non-crystalline InGaZnO₄, O atom (of a hydroxyl; neighbours Ga at 1.89 Å (which has 4 O), Ga at 1.89 Å (4 O); H at 1.005 Å; 1.0 Å from the defect) at interstitial H (charge +1; as a hydroxyl; nearest metals Ga at 2.4 Å, Zn at 2.6 Å, Ga at 2.6 Å, Ga at 3.1 Å and Zn at 3.1 Å), broadened by 1 eV, energy scale aligned to the experimental peak of ZnO / r2SCAN with a full core hole (remark: such values missed their lab check; a learned potential made the glass) / onset energy of the oxygen K-edge NEXAFS spectrum at the 0.25 Mb level: 534.40 eV / normalized first moment of the O K-edge XAS spectrum over 528–548 eV: 539.75 eV / 1st peak energy in O K-XANES (of 2 peaks): 536.4 eV / position of the 2nd of 2 oxygen K-edge absorption peaks: 539.6 eV
Cu [Fm-3m], free-standing 0.72 nm thick (100) film, 4 atomic layers, with 7.8 F atoms/nm² adsorbed in an ordered layer on the top face, 300 K, current along [011] / DFT (r2SCAN) (remark: not checked against measurements) / ballistic conductance per unit width G/W: 5.81 G₀/nm / area-normalized ballistic conductance: 0.629 ×10¹⁵ S/m² / specific ballistic conductance (G/A) divided by its bulk value: 0.536 / σ/σ_bulk (same constant τ): 0.370 / fraction of the adsorbate-free film's ballistic conductance along the same lattice direction: 0.513
solution-phase reaction H₂O₂ + SiH(SiH₃)(OSiH₃)₂ → H₂O + SiH(OSiH₃)₃ (solvent: water), 1 mol dm⁻³ in pure water, undissociated forms, no explicit solvent / ωB97M-V/C-PCM//B3LYP-D4 (remark: checked against only a few measurements) / reaction free energy at 25 °C: -553.8 kJ mol⁻¹
In-Ga-Zn oxide (amorphous, 10:1:1 metal atomic ratio), O atom (bonded to 4 In; 3.47 Å from the defect) at interstitial H (charge -1; as H on metal; nearest metals In at 1.9 Å, In at 2.0 Å, Ga at 2.8 Å, Ga at 3.0 Å and In at 3.1 Å) / DFT (r2SCAN) (remark: not checked against measurements; a learned potential made the glass; usually not the lowest form at this charge; without the cell's charged background, about 0.2 eV higher per unit of positive charge; with the core hole its sign may differ) / O 1s binding energy shift without final-state effects, relative to the O average in the defect-free film: 0.23 eV / initial-state O 1s core-level shift (CLS) from the same atom's binding energy in the pristine structure: -0.03 eV
an extra In atom in amorphous Al2O3, charge 0, mean over cells' lowest sites / DFT (r2SCAN) (remark: this method missed its lab check; a learned potential made the glass) / nearest-neighbour distance from In: 2.37 angstrom
reaction Sc(Cp)* + H* → Sc* + CpH* on Sc/Si-terminated ScSi(010) (axes c < a < b) / harmonic transition-state theory on RPBE//rev-vdW-DF2 (remark: the program warned about an electronic state; the saddle is only one stage's, and another may be higher; DFT didn't follow the whole path) / log10 of the forward rate constant in s⁻¹ at 200 °C, per site at unit coverages: -12.0 / log10 of the forward rate constant in s⁻¹ at 300 °C, per site at unit coverages: -7.7 / log10 of the forward rate constant in s⁻¹ at 400 °C, per site at unit coverages: -4.6 / log10 of the reverse rate coefficient in s⁻¹ per surface site at 300 °C, for unit coverages of the reacting species: 10.4
C₆H₆ on CsCl-type RuSi(110) with mixed Ru/Si termination, lateral cell area: 0.97 nm² / rev-vdW-DF2 (remark: not checked against measurements; at best metastable in rev-vdW-DF2; a forced packing, past saturation) / average adsorption energy per adsorbate at a coverage of 3.1 nm⁻² (negative if bound): 0.16 eV / average adsorption energy per adsorbate at a coverage of 4.1 nm⁻² (negative if bound): 1.07 eV
B(OH)F-OSi(OH)₃ + HF reaction in water (B–O cleavage, borosilicate glass cluster model), 3 additional explicit water molecules, 1 M etchant, associative pathway, not the lowest path found / LC-ωPBE-D3(BJ)/SMD//B3LYP-D4 (remark: this method missed its lab check) / Gibbs free energy of activation ΔG‡ at 25 °C for the greatest climb from the reactants or any previously reached minimum: 59.6 kJ mol⁻¹